First-principles data

[r2SCAN meta-GGA] Cu (Fm-3m), cleavage through a sheet of La on Cu sites in the (111) plane, 4.52 La per nm² or 1 per 4 primitive cells of the plane, neutral cell, cut between atomic planes 2.06 Å apart (remark: the guests by themselves already part the crystal): traction (at a rigid opening of 2.2 Å) = 3.53 GPa
[r²SCAN on r²SCAN+rVV10 geometries] amorphous SiO2 of ordinary density, built by bond switching, reaction Si-O + H2O → Si-OH + H-O of one molecule with one Si-O bond, lowest found in a search over such bonds (remark: barely checked against measurements; the glass is a bond-switching model; probably about 0.2 eV too low, to judge by coupled cluster on molecules; the attacked bond doesn't fully break): transition-state energy (relative to the free gas and the empty glass) = 0.48 eV
[HSE06 hybrid DFT] La substituting for Hf in amorphous HfO2 sandwiched between Pt(111) electrodes, 2.6 Å from the electrode surface plane at interface 1, coordinated by 6 O, 9.9×10¹³ cm⁻² (remark: one site in one model; includes another atom's leaving its site; includes a wider rearrangement of the stack; run without spin; a hybrid's energy for a metal is a doubtful reference; not checked against measurements): formation energy at the electrode's Fermi level (against double hcp La and hcp Hf) = 1.46 eV
[r²SCAN-D4/SMD//B3LYP-D4] aqueous cleavage of the Sn-O bond of Sn(CH3)(OH)2-OSn(OH)2CH3 (a cluster model of a tin-oxo resist) by HF2⁻, 3 additional explicit waters, etchant concentration 1 mol/L, via initial coordination of the entering group to the metal (remark: this method missed its lab check; includes the metal's uptake of water; the metal may hold too few waters; forms with a further bridge, which can be much lower, were left out): Gibbs energy of the fourth transition state relative to the separated reactants (Sn-O breaks, 25 °C) = -27.3 kJ/mol, Gibbs energy of the product complex relative to the separated reactants (25 °C) = -50.5 kJ/mol
[rev-vdW-DF2] Zn(C2H5) on Co(0001): shortest bond from adsorbate Zn to surface Co = 2.53 Å, Zn-C bond length within the adsorbate = 1.97 Å, C-H bond length within the adsorbate = 1.10 Å, C-C bond length within the adsorbate = 1.53 Å
[r²SCAN-D4/SMD//B3LYP-D4 with no outer waters] aqueous conversion of [TeCl3(OH)(H2O)] (distorted square pyramidal, singlet) to [TeCl3(OH)] (seesaw, singlet), equation balanced using liquid H2O (remark: not checked against measurements): standard Gibbs energy change at 25 °C = 13.1 kJ/mol
[r²SCAN+rVV10] Gd_Hf at the 180° domain wall on (110) in polar orthorhombic Hf0.5Zr0.5O2 (space group Pca2_1), with the tetragonal pattern reversed and the polar layers in register, cations ordered in planes that alternate along c, charge -1, defect at (0.5, 0.5, 0) of the non-polar parent's cell, one defect per 74 Å² of wall, wall moving with oxygen crossing the cation plane (remark: not checked against measurements; depends on the cell's width; uncorrected for its images' field, which can attract the wall): barrier for the wall to step through the defect (easier direction) = 0.168 eV, barrier for the wall to step through the defect (harder direction) = 0.417 eV, highest overall climb for the wall to pass the defect (easier direction) = 0.418 eV, highest overall climb for the wall to pass the defect (harder direction) = 0.456 eV
[ωB97X-D3(BJ)] gaseous SrMe⁺, singlet, cation of: methylstrontium: Hirshfeld charge on the Sr atom = 1.33 e, Hirshfeld charge on the methyl ligand = -0.33 e